Task: estimate the DFT (r2SCAN) result for substitutional Mo on Si sites at the (112)[1-10] symmetric tilt grain boundary of C11b-MoSi2 (substituting on the most open Si site, one antisite atom per 0.82 nm²) (remark: not checked against measurements).
Answer: segregation energy from a substitutional site in bulk MoSi2 (negative if bound) -1.03 eV